Simulation summary

MgMnB4 (space group Pbam) by DFT (r2SCAN) => mass density 3.90 g/cm^3, E_hull (compound itself excluded from the hull) -5 meV per atom, cohesive energy 5.25 eV/atom, total density of states (TDOS) at E_F 0.11 per eV per atom
Zr₂SnS₆ (space group C2/m) by r2SCAN+rVV10 => mass density 3.74 g/cm^3, E_hull (compound itself excluded from the hull) 198 meV per atom, cohesive energy 4.94 eV/atom
Ca2Ge2O6(O2) (space group R3) by DFT (r2SCAN) => mass density 3.53 g/cm^3, E_hull (compound itself excluded from the hull) 77 meV per atom, cohesive energy 4.93 eV/atom
(CH3Cl)2(Cl2) (space group P-1) by rev-vdW-DF2 => mass density 1.59 g/cm^3, E_hull (compound itself excluded from the hull) 167 meV per atom
Sn₃VO₅ (space group P2₁/c) by DFT (r2SCAN) => mass density 5.63 g/cm^3, E_hull (compound itself excluded from the hull) 30 meV per atom, cohesive energy 4.98 eV/atom
LaCo₂F₇ (space group Pnma) by r2SCAN+U => mass density 4.95 g/cm^3, E_hull (compound itself excluded from the hull) 76 meV per atom
Hf₃N₄ (space group Pnma) by DFT (r2SCAN) => mass density 11.60 g/cm^3, cohesive energy 7.34 eV/atom [experiment: Hf3N4 (cubic (c-Hf3N4), I-43d): density 13.06 g/cm³]
Y3TiPd12 (space group Im-3m) by DFT (r2SCAN) => mass density 9.98 g/cm^3, E_hull (compound itself excluded from the hull) 9 meV per atom, cohesive energy 4.96 eV/atom, total density of states (TDOS) at E_F 0.34 per eV per atom
ZrWTe₄ (space group C2/m), no spin by r2SCAN+rVV10 => mass density 7.58 g/cm^3, cohesive energy 4.58 eV/atom, total density of states (TDOS) at E_F 0.272 per eV per atom
Bi₃Th₄PaO₁₅ (space group R3m) by DFT (r2SCAN) => mass density 9.69 g/cm^3, E_hull (compound itself excluded from the hull) 63 meV per atom, cohesive energy 6.61 eV/atom
PtAs₂O₆ (space group P-31m) by DFT (r2SCAN) => mass density 7.57 g/cm^3, E_hull (compound itself excluded from the hull) 114 meV per atom, cohesive energy 4.10 eV/atom
ZnAl2S4 (space group R3) by DFT (r2SCAN) => mass density 2.18 g/cm^3, cohesive energy 3.93 eV/atom [experiment: ZnAl2S4 (wurtzite, P63mc): density 2.727 g/cm³ (calculated from lattice parameters)]
ScHf₃N₅ (space group P-1) by r2SCAN+rVV10 => mass density 9.46 g/cm^3, E_hull (compound itself excluded from the hull) 12 meV per atom, cohesive energy 7.37 eV/atom
BaSrCa₂Re₄O₁₂ (space group P4₂mc) by hybrid DFT (HSE06) => mass density 8.39 g/cm^3, E_hull (compound itself excluded from the hull) 41 meV per atom
Ca2NiMoO6 (space group P4/mmm) by r2SCAN+U => mass density 4.67 g/cm^3, E_hull (compound itself excluded from the hull) 173 meV per atom, total density of states (TDOS) at E_F 0.07 per eV per atom
YMgFe₂ (space group R3m) by DFT (r2SCAN) => mass density 4.84 g/cm^3, E_hull (compound itself excluded from the hull) 241 meV per atom, cohesive energy 3.61 eV/atom, total density of states (TDOS) at E_F 0.48 per eV per atom
Ca₂InSn₂ (space group P4/mnc) by DFT (r2SCAN) => mass density 4.98 g/cm^3, E_hull (compound itself excluded from the hull) 42 meV per atom, cohesive energy 3.20 eV/atom, total density of states (TDOS) at E_F 0.24 per eV per atom
SrNbWO6 (space group P4/nmm) by DFT (r2SCAN) => mass density 6.33 g/cm^3, E_hull (compound itself excluded from the hull) 39 meV per atom, cohesive energy 6.53 eV/atom, total density of states (TDOS) at E_F 0.22 per eV per atom
CaPtOF₂ (space group Pmmm) by DFT (r2SCAN) => mass density 7.14 g/cm^3, E_hull (compound itself excluded from the hull) 95 meV per atom, cohesive energy 5.13 eV/atom, total density of states (TDOS) at E_F 0.11 per eV per atom
V₄MnNiIrSn (space group R3m) by DFT (r2SCAN) => mass density 9.34 g/cm^3, E_hull (compound itself excluded from the hull) 155 meV per atom, cohesive energy 4.85 eV/atom, total density of states (TDOS) at E_F 0.45 per eV per atom
Tc₄GeAs₃ (space group R3), no spin by DFT (r2SCAN) => mass density 9.51 g/cm^3, cohesive energy 4.87 eV/atom, total density of states (TDOS) at E_F 0.762 per eV per atom
Hf₃MoN₆ (space group R3) by DFT (r2SCAN) => mass density 9.65 g/cm^3, E_hull (compound itself excluded from the hull) 59 meV per atom, cohesive energy 6.73 eV/atom
Ni2Zr(CN2)N2 (space group P21/c) by r2SCAN+rVV10 => mass density 5.02 g/cm^3, E_hull (compound itself excluded from the hull) 93 meV per atom, cohesive energy 5.84 eV/atom, total density of states (TDOS) at E_F 0.13 per eV per atom
CaCuAs (space group P6₃/mmc) by DFT (r2SCAN) => mass density 4.99 g/cm^3, E_hull (compound itself excluded from the hull) -92 meV per atom, cohesive energy 3.90 eV/atom
Cu₇GaCr₆O₁₄ (space group R-3) by r2SCAN+U => mass density 5.69 g/cm^3, E_hull (compound itself excluded from the hull) 1 meV per atom
FeInHf₂O₆ (space group Pc) by r2SCAN+U => mass density 7.72 g/cm^3, E_hull (compound itself excluded from the hull) 73 meV per atom
Li₂BeO₂ (space group Pmma) by DFT (r2SCAN) => mass density 2.40 g/cm^3, cohesive energy 4.88 eV/atom
LiY₂TaS₆ (space group Pnma), no spin by r2SCAN+rVV10 => mass density 4.33 g/cm^3, cohesive energy 5.50 eV/atom
ScCrF5 (space group C2/m) by r2SCAN+U => mass density 3.11 g/cm^3, E_hull (compound itself excluded from the hull) 34 meV per atom
InVO₄ (space group C2/c) by DFT (r2SCAN) => mass density 5.16 g/cm^3, cohesive energy 5.30 eV/atom [experiment: InVO4 (phase not stated): density 4.61 g/cm³ (crystalline phase)]
MgSb₅ (space group P-3m1) by r2SCAN+rVV10 => mass density 5.89 g/cm^3, E_hull (compound itself excluded from the hull) 25 meV per atom, cohesive energy 2.74 eV/atom, total density of states (TDOS) at E_F 0.10 per eV per atom
ThN (space group P6₃/mmc) by DFT (r2SCAN) => mass density 11.71 g/cm^3, E_hull (compound itself excluded from the hull) 75 meV per atom, cohesive energy 7.02 eV/atom, total density of states (TDOS) at E_F 0.09 per eV per atom [experiment: ThN (Fm-3m): density 11.9 g/cm³, cohesive energy 1426 kJ/mol (heats of formation)]